the aqueous cleavage of the Y-O bond of YF2(H2O)-OY(OH)2(H2O) (a cluster model of Y2O3) by H3PO4, 3 further explicit waters, etchant at 1 mol/L, a path on which the metal first binds the new group
functional: ωB97M-V/C-PCM//B3LYP-D4
remark: this method missed its lab check; in ωB97M-V/SMD it lies below a neighboring minimum, so is no barrier from that side; includes the metal's uptake of water; the metal may hold too few waters; forms with a further bridge, which can be much lower, were left out
free energy at 25 °C of the third activated complex (cleavage of the Y-O bond) with the separated reactants taken as zero: -197.0 kJ mol⁻¹

SiGe (F-43m) with Cd on 6.25% of the Ge sites (1.5×10²¹ cm⁻³), ordered alloy, periodic array of neutral dopants, at the undoped r2SCAN lattice, no spin-orbit coupling
functional: r2SCAN meta-GGA
remark: not checked against measurements
Fermi level position below the valence band maximum of the undoped host at the same hole concentration with a jellium background: 0.668 eV

third transition state in the aqueous cleavage of the B-N bond of B(NH2)2-NHB(NH2)2 (a cluster model of boron nitride) by water (helped by H3PO4), 3 further explicit waters, etchant at 1 mol/L, associative path; at this point: H transfer
functional: ωB97M-V/SMD//B3LYP-D4
Wiberg bond order between the central B and the leaving N: 0.80
intrinsic atomic orbital partial charge on the central boron atom: 0.79 e
charge of the departing N atom in the intrinsic atomic orbital basis: -0.80 e

ZrN (space group Fm-3m, No. 225), chromium hopping between interstitial positions
functional: r2SCAN meta-GGA
Bader charge on Cr at the saddle point: 0.23 e
μ(Cr) at the transition state: 0 μB
saddle-point relaxation volume: 18.3 Å3
minimum Cr-N distance at the transition state: 1.87 Å
minimum Cr-Zr distance at the transition state: 2.02 Å